Computed values

Within ωB97M-V/SMD//B3LYP-D4, the aqueous cleavage of the Si-Si bond of Si(OH)3-SiH2BH3⁻ (a cluster model of boron-doped silicon) by OH⁻ (3 further explicit waters, etchant at 1 mol/L, associative path) (remark: this method missed its lab check; continuum solvation is poor at so high a charge) is found to have a Gibbs energy change ΔG for forming the prereaction complex from the separated reactants at 25 °C of -2.6 kJ mol⁻¹, a Gibbs free energy of the first transition state (Si-O bond formation) relative to the separated reactants at 25 °C of 49.9 kJ mol⁻¹, a G(adduct intermediate) − G(separated reactants) at 25 °C of 37.2 kJ mol⁻¹, a G_TS2 − ΣG(isolated reactants) at 25 °C (cleavage of the Si–Si bond and transfer of H) of 77.9 kJ mol⁻¹ and a ΔG(separated reactants → product complex) at 25 °C of -120.1 kJ mol⁻¹.
Within LC-ωPBE-D3(BJ)/SMD//B3LYP-D4, the aqueous cleavage of the Ge-O bond of Ge(OH)3-OGe(OH)3 (a cluster model of GeO2) by HF (4 further explicit waters, etchant at 1 mol/L, associative path) (remark: this method missed its lab check) is found to have a Gibbs energy change ΔG for forming the prereaction complex from the separated reactants at 25 °C of 18.3 kJ mol⁻¹, a Gibbs free energy of the first transition state (Ge-F bond formation) relative to the separated reactants at 25 °C of 33.8 kJ mol⁻¹, a G(adduct intermediate) − G(separated reactants) at 25 °C of 16.3 kJ mol⁻¹, a relative Gibbs energy of TS2 (Ge-O cleavage and H transfer, 25 °C, separated reactants = 0) of 40.7 kJ mol⁻¹ and a ΔG(separated reactants → product complex) at 25 °C of 14.5 kJ mol⁻¹.
Within PBE0-D3(BJ)/SMD//B3LYP-D4, Si-Si bond cleavage by aqueous OH⁻ at SiH₂-SiH₂ in the SiH₂(SiH₂)₄ ring cluster model of amorphous silicon (with 3 extra explicit water molecules and 1 M etchant, via an associative route) (remark: this method missed its lab check) is found to have a Gibbs energy change ΔG for forming the prereaction complex from the separated reactants at 25 °C of 36.3 kJ mol⁻¹, a Gibbs free energy of the first transition state (Si-O bond formation) relative to the separated reactants at 25 °C of 50.2 kJ mol⁻¹, a free energy of intermediate 1 (adduct) at 25 °C with respect to the separated reactants of 29.6 kJ mol⁻¹, a Gibbs energy change from the separated reactants to transition state 2 (Si–Si bond scission) at 25 °C of 54.9 kJ mol⁻¹, a G(INT2) − G(separated reactants) at 25 °C (bond broken, new group on the center) of 19.1 kJ mol⁻¹ and a Gibbs free energy of TS3 (H transfer) relative to the separated reactants at 25 °C of 27.5 kJ mol⁻¹.
the aqueous cleavage of the Si-N bond of Si(NH2)2(OH)-NH2 (a cluster model of silicon nitride) by OH⁻ with N(CH3)4⁺ (3 further explicit waters, etchant at 1 mol/L, its parts already together, associative path) was studied in r2SCAN-D4/SMD//B3LYP-D4 (remark: this method missed its lab check), where its Gibbs energy change ΔG for forming the prereaction complex from the separated reactants at 25 °C equals -4.5 kJ mol⁻¹, its Gibbs free energy of the first transition state (Si-O bond formation and H transfer) relative to the separated reactants at 25 °C equals 59.1 kJ mol⁻¹, its free energy of intermediate 1 (adduct) at 25 °C with respect to the separated reactants equals 24.1 kJ mol⁻¹, its Gibbs free energy of the second transition state (H transfer) relative to the separated reactants at 25 °C equals 26.0 kJ mol⁻¹, its Gibbs free energy of the second intermediate (adduct) relative to the separated reactants at 25 °C equals -0.9 kJ mol⁻¹ and its Gibbs free energy change from the isolated reactants to the third transition state (coupled Si-N cleavage and H transfer) at 25 °C equals -3.5 kJ mol⁻¹.